Simulation summary

At the DFT-PBEsol level, Cs₂SeBr₆ (Fm-3m) shows an energy of formation of -1.14 eV per atom. According to DFT (LDA), TiAlO₃ (R3c) has an energy of formation of -3.21 eV per atom.